Calculated properties

Q: What does DFT (PBE) give for titania(B) (No. 12) (-2% strain applied along the [010] axis) (remark: doubtful)?
A: The conduction-band effective mass is 1.95 m_e.
Measurements on unstrained TiO2 (anatase, I41/amd) find an electron mass of 1 m_e (smallest effective mass, slightly oxygen-deficient).

Task: estimate the LAK result for Ta<sub>2</sub>F (No. 69).
Answer: N(E) within ~0.2 eV of E<sub>F</sub> 0.601 states/eV per atom and mean Fermi velocity ⟨v<sub>F</sub>⟩ 4.900 10⁵ m/s

Q: What does DFT (PBE) give for BaScInSi<sub>2</sub> (No. 65) (+2.4% biaxial strain parallel to (001))?
A: The N(E) within ~0.2 eV of E<sub>F</sub> is 0.479 states/eV per atom and the mean in-plane stress σ<sub>∥</sub> (positive = tensile) is 0.832 GPa.

Task: estimate the PET-OMat-S (machine-learned potential) result for YCrGe<sub>3</sub> (No. 194).
Answer: elastic modulus C<sub>44</sub> 39.45 GPa and polycrystalline Poisson's ratio ν (Hill average) 0.436

Task: estimate the PET-OMat-S (machine-learned potential) result for In2GaN2Sb (Imm2) (remark: without LO-TO splitting).
Answer: highest Γ-point phonon frequency 517 1/cm

Q: What does MACE-MPA-0 (machine-learned potential) give for WMoN<sub>2</sub> (No. 164)?
A: The bulk modulus is 451 GPa.

Q: What does DFT (PBE) give for W<sub>3</sub>MoFe<sub>8</sub> (No. 156) (+1% biaxial strain parallel to (10-10)) (remark: doubtful)?
A: The c is 7.857 Å, the volumetric mass density is 12.23 g/cc, the average nearest-neighbor distance is 2.444 Å, the distance from iron to the closest atom in its first coordination shell is 2.272 Å, the distance from Fe to its farthest first-shell neighbor is 2.409 Å and the out-of-plane strain ε<sub>⊥</sub> for the (10-10) orientation is -0.653 %.

Task: estimate the DFT (PBE) result for Cu6SnGe (Pmm2) (+2% uniaxial strain along [001]).
Answer: mean atomic volume 13.9 Å³ per atom

Q: What does PBE+D3(BJ) give for WMoSe<sub>4</sub> (No. 187) (+2% biaxial strain parallel to (0001))?
A: The mean atomic volume is 20.4 Å³ per atom.

Task: estimate the DFT (PBE) result for WMo<sub>3</sub>S<sub>6</sub>Se<sub>2</sub> (No. 8) (+3% biaxial strain parallel to (100)).
Answer: conduction-band effective mass 0.60 m_e

Q: What does GLLB-SC give for SnGeSi<sub>14</sub> (No. 111)?
A: The directional harmonic mean hole mass ⟨1/m<sub>h</sub>*⟩⁻¹ is 0.224 m_e.

Task: estimate the PET-MAD-S 1.6+D3(BJ) (machine-learned potential) result for Al3AsSb2 (P3m1) (+3% biaxial strain in the (11-20) plane, other dimensions held) (remark: without LO-TO splitting).
Answer: highest Γ-point phonon frequency 337 1/cm

Q: What does r2SCANh give for silicon (No. 12) (+1.6% biaxial strain parallel to (001)) (remark: doubtful: the step to a band edge, which was taken from another method's bands, may not hold here)?
A: The computed energy gap is 0.70 eV.
When unstrained Si (Fd-3m) is measured, the band gap is 1.11 eV (300 K).

Q: What does DFT (PBEsol) give for CdFeSe<sub>2</sub> (No. 8) ([001], [010] shear strain component = +3%)?
A: The largest atomic spin magnetic moment is 2.960 μ_B, the strain energy per atom is 0.857 meV per atom and the shearing stress is 0.413 GPa.

Task: estimate the DFT-LDA result for Sn<sub>2</sub>AsF (No. 31) (remark: doubtful: it includes the strain energy of another functional's geometry).
Answer: heat of formation -0.81 eV/atom

Q: What does CHGNet 0.3.0 (machine-learned potential) give for TaGe (No. 65)?
A: The mean atomic volume is 20.0 Å³ per atom.

Task: estimate the DFT (PBEsol) result for CdMnS<sub>2</sub> (No. 156) (remark: not the ground state).
Answer: mean atomic volume 22.9 Å³ per atom

Q: What does DFT (PBEsol) give for AgBiPI (No. 160)?
A: The mean atomic volume is 25.7 Å³ per atom.

Q: What does rSCAN give for Ti2NbTaSi4 (Pmmm) (+1.6% biaxial strain in the (010) plane, other dimensions held)?
A: The N(E) within ~0.2 eV of E<sub>F</sub> is 0.483 states/eV per atom.

Task: estimate the DFT (PBEsol) result for Ta7Fe6 (R-3m) (+1.6% biaxial strain in the (0001) plane).
Answer: mean atomic volume 14.3 Å³ per atom

Q: What does GFN1-xTB (tight binding) give for MoSSe (P-6m2) (-2.25% biaxial strain in the (0001) plane) (remark: doubtful: it relaxed to a cell whose proportions differ from the given one's by over 8%)?
A: The mean atomic volume is 18.2 Å³ per atom.

Q: What does PBEsol+D3(BJ) give for LiGa<sub>3</sub> (No. 221) (remark: without LO-TO splitting)?
A: The highest Γ-point phonon frequency is 344 1/cm.

Q: What does GFN1-xTB (tight binding) give for B4NPAs2 (R3m)?
A: The arithmetic mean of the Voigt and Reuss shear moduli is 100.9 GPa, the Young's modulus (Voigt–Reuss–Hill average) is 256.4 GPa, the elastic modulus C<sub>11</sub> is 296.9 GPa, the elastic modulus C<sub>12</sub> is 162.3 GPa, the elastic modulus C<sub>13</sub> is 81.85 GPa and the elastic modulus C<sub>33</sub> is 436.4 GPa.

Q: What does DFT (PBEsol) give for LaCoPtSi2 (I-4m2)?
A: The volumetric mass density is 8.894 g/cc, the average nearest-neighbor distance is 2.545 Å, the a-axis length is 4.085 Å, the c is 10.05 Å and the mean bond length between the Pt site and its 4 nearest neighbours is 2.392 Å.